DFT results

[DFT (r2SCAN)] (111)-oriented Nb2Bi24O41 surface [P222, orthorhombic] (remark: perhaps lowered by a distortion): surface energy σ = 0.51 J/m2
[DFT (r2SCAN)] (101)-oriented In2GeS surface [I-42d, tetragonal]: surface energy σ = 0.62 J/m2
[DFT (r2SCAN)] (124)-oriented ordered InAs0.25P0.75 surface [Amm2, orthorhombic]: surface energy σ = 0.68 J/m2
[r2SCAN+rVV10] Sr4LaTi5O15 [C2/m], (40-1) surface: surface energy σ = 1.52 J/m2
[DFT (r2SCAN)] (01-12)-oriented CuRh2 surface [P-3m1, trigonal]: surface energy σ = 2.26 J/m2
[r2SCAN+rVV10] (100)-oriented LiSbS surface [P4/nmm, tetragonal]: surface energy σ = 0.38 J/m2
[r2SCAN+rVV10] (001)-oriented GaSr2 surface [Pnma, orthorhombic]: surface energy σ = 0.62 J/m2
[DFT (r2SCAN)] (211)-oriented GaNi3Sc4 surface [Im-3m, cubic], non-spin-polarized: surface energy σ = 1.52 J/m2